Simulation summary

When SnSi7C8 (P3m1) (+2.4% (0001) biaxial strain) is calculated with r2SCAN+SOC, the conduction-band effective mass is 0.38 m_0.
We ran DFT (PBE) on Ga2Al2SiO8 (C2/m) (+0.8% (001) biaxial strain) and found that its conduction-band effective mass is 0.36 m_0.
When PbZrO3 (Amm2) (+0.8% (001) biaxial strain) is calculated with r2SCAN meta-GGA, the conduction-band effective mass is 0.35 m_0.
We ran DFT-LDA on colquiriite LiCaAlF6 (-0.75% (0001) biaxial strain) and found that its conduction-band effective mass is 0.57 m_0.
We ran rev-vdW-DF2 on AsI3 (R-3) (at 4 GPa) and found that its conduction-band effective mass is 0.31 m_0.
When CaF2 (Fm-3m) is calculated with DFT (PBEsol), the conduction-band effective mass is 0.55 m_0.
When Pb3GeS4 (P4/mmm) is calculated with r2SCAN meta-GGA, the conduction-band effective mass is 0.16 m_0.
When wurtzite MgO (cell parameters taken from ZnO) is calculated with PW91, the conduction-band effective mass is 0.33 m_0.
When cristobalite-type BPO4 (I-4) is calculated with r2SCAN meta-GGA, the conduction-band effective mass is 0.56 m_0.
When TiMoN2O2 (C2/m) (-1% (010) biaxial strain) is calculated with DFT (PBEsol) (remark: doubtful), the conduction-band effective mass is 1.02 m_0.
When Sc2YAlN4 (Cm) is calculated with DFT-LDA (remark: doubtful: the gap is so narrow that the bands may be inverted), the conduction-band effective mass is 0.24 m_0.
When PbCdTe2 (R3m) is calculated with r2SCAN meta-GGA, the conduction-band effective mass is 0.50 m_0.
We ran WC on rhombohedral Al4C3 (+1.2% (11-20) biaxial strain) and found that its conduction-band effective mass is 0.34 m_0.
We ran DFT-LDA on monoclinic InGaO3 (C2/m) and found that its conduction-band effective mass is 0.20 m_0.
We ran PBE+D3(BJ) on La2Cl3I3 (Amm2) (remark: doubtful) and found that its conduction-band effective mass is 1.61 m_0.
When CaAl2HfO6 (Imm2) (under an applied pressure of 4 GPa) is calculated with DFT (PBE), the conduction-band effective mass is 1.12 m_0.